Computed values

compound	space group	method	remark	energy of mixing from CaCuAsF and PbCuAsF in the P4/nmm structure [meV/atom]
CaPb₃Cu₄As₄F₄	I4mm	r2SCAN+SOC	doubtful: it includes the strain energy of another functional's geometry	-3.919